Formula, Space group, Case, Theory, Remark, Result, experiment
Ti3In, I4/mmm, "(100)-oriented surface, 6.0 Å thick film", r2SCAN meta-GGA, -, specific surface energy 1.85 J m-2, -
Ta, Im-3m, "(001)-oriented surface, 4.9 Å thick film", HSEsol, -, calculated band gap 0.00 eV, "bulk Ta (Im-3m): band gap = 0 eV (a metal, no gap)"
MgYAl4, Immm, "(100)-oriented surface, 11.2 Å thick film", r2SCAN+rVV10, -, average DOS within approximately ±0.2 eV of the Fermi level 0.470 states/eV per atom, -
Fe2Mo, P63/mmc, "(10-10)-oriented surface, 4.0 Å thick film", SevenNet-0 (machine-learned potential), -, specific surface energy 2.48 J m-2, -
Ta2Nb5MoAsP7, P1, large pair separation, DFT (PBEsol), -, pairwise interaction energy ΔE_int (positive = repulsive) 0.000 eV, -
SrTiP2O8, C2/c, "Cl_O (site 4 of 4), 6.25% Cl substitution", AM05, -, net spin magnetic moment per cell 1 μ_B; largest single-site spin moment (m_max) 0.658 μ_B, -
LaYO2, R-3m, "(11-20)-oriented surface, 13.4 Å thick film", rVV10, doubtful: it includes the strain energy of another functional's geometry, specific surface energy 0.99 J m-2, -
ordered MgTe0.5S0.5, Cm, -, DFT (PBEsol), doubtful, hole effective mass (harmonic mean over directions) 0.669 mₑ, -
MgZrNi2, -, "thin (110)-oriented layer, about 9 Å thick, with zinc in place of the outermost magnesium", r2SCAN meta-GGA, -, calculated band gap 0.00 eV, -
RbCuF3, P4/mbm, -, DFT (PBEsol), doubtful: it relaxed to a cell whose proportions differ from the given one's by over 8%, average DOS within approximately ±0.4 eV of the Fermi level 0.298 states/eV per atom, -
CoNi3Al3, Imm2, "(010)-oriented surface, 8.8 Å thick film", r2SCAN meta-GGA, -, specific surface energy 2.10 J m-2, -
TaNbWRu, F-43m, -, WC, -, Fermi velocity averaged over the Fermi surface 3.566 10⁵ m/s, -
RuIrPd, P3m1, "(11-20) surface, 4.1 Å film", DFT-LDA, -, work function φ 4.70 eV, -
IrCo2Pt, R-3m, "(11-20)-oriented surface, 6.6 Å thick film", r2SCAN meta-GGA, -, net spin moment 1.30 μB/atom, -
Ca3SeC3, P-6m2, -, DFT (PBEsol), -, optical transition energy (median) 4.902 eV, -
BaRh3Ge2, Imma, "neutral Va_Ge, 36-atom host supercell", r2SCAN meta-GGA, -, average DOS within approximately ±0.4 eV of the Fermi level 0.426 states/eV per atom, -
VPt2Pd6, Fmmm, "(100)-oriented surface, 7.7 Å thick film", r2SCAN meta-GGA, -, calculated band gap 0.00 eV, -
BaPd2SnSb, P4/nmm, "(100) surface, 9.3 Å film", DFT (PBEsol), -, average DOS within approximately ±0.2 eV of the Fermi level 0.671 states/eV per atom, -
La3Co3Sb, P63/m, -, SevenNet-0 (machine-learned potential), -, second-order elastic constant C44 20.00 GPa; ν_VRH 0.366; longitudinal sound velocity v_l (polycrystalline) 3.199 km/s; isotropic aggregate V_S 1.472 km/s; Debye temperature from elastic constants 168.7 K, -
Rb2MnCu2Te4, C2/m, "(110) surface, 7.6 Å film", DFT (PBEsol), doubtful, work function φ 4.19 eV, -
Nb2Sn, I4/mmm, -, DFT-LDA, -, V/N 18.5 Å3/atom, -
Li2ZnSi, F-43m, -, optPBE-vdW, -, calculated min. direct gap 1.351 eV, -
KLi2As, Pmmn, "(010) surface, 9.9 Å film", MS2, -, ionisation energy 3.09 eV, -
PbMnBr4, P2/m, "2D slab, 2 ML", rVV10, -, energy of cleavage 0.26 J m-2, -
CoNi4, I4/m, "(001) surface, 3.5 Å film", HSE06 hybrid DFT, "doubtful: the cells may be in different spin or electronic states, so their differences needn't come from the stated change", average DOS within approximately ±0.2 eV of the Fermi level 0.198 states/eV per atom; spin polarization near E_F 27.53 %; largest single-site spin moment (m_max) 1.911 μ_B, -
ordered Zr0.5Ti0.5SeTe, -, "neutral Ti_Te in a sheet, 36-atom host supercell", DFT-LDA, doubtful, work function φ 4.90 eV, -
NbTi5Si6, Immm, "neutral C_i, pure-element reservoirs, 24-atom supercell", SOGGA, doubtful: it includes the strain energy of another functional's geometry, formation energy 1.67 eV, -
Rh3Si, I4/mcm, "In_Si, 1 out of 8", HSE06 hybrid DFT, -, average DOS within approximately ±0.4 eV of the Fermi level 0.572 states/eV per atom, -
Rh5Ni4, I4/mmm, "(001) surface, 3.6 Å film", r2SCAN meta-GGA, -, spin polarization near E_F -43.82 %; largest single-site spin moment (m_max) 1.069 μ_B, -
ordered Ta0.25Nb1.75C, Cm, mid pair, r2SCAN meta-GGA, -, cell length a 9.943 Å; unit cell dimension b 6.183 Å; lattice constant c 10.96 Å; closest separation of the Ta atom pair 4.435 Å, -
LaAuS2, Pnnm, "Te substituting for S, 1 in 16", HSE06 hybrid DFT, doubtful: it includes the strain energy of another functional's geometry, substitution energy 1.05 eV, -
Sc3ZnAl2, P4/mmm, "(101)-oriented surface, 12.5 Å thick film", DFT (PBEsol), -, calculated band gap 0.00 eV, -